Compound, Symmetry, Theory, Result
hexagonal PF₅, "P6₃/mmc, No. 194", r²SCAN+rVV10, P–F nearest-neighbor distance 1.54 Å
monoclinic C₁₁H₁₄Cl₃NO₃, "P2₁, No. 4", r²SCAN+rVV10, H–O nearest-neighbor distance 0.98 Å; H–N nearest-neighbor distance 1.03 Å; C–H nearest-neighbor distance 1.08 Å; C–O nearest-neighbor distance 1.25 Å; nearest-neighbour C–C distance 1.39 Å; C–Cl nearest-neighbor distance 1.77 Å